Simulation summary

When a nearest-neighbor N_C–Al_C pair in cubic diamond (C) (q = -1, point group Cs) is calculated with HSE06 at r²SCAN's lattice, the mean distance from N to 2 C neighbours (for the defect's N) is 1.410 Å.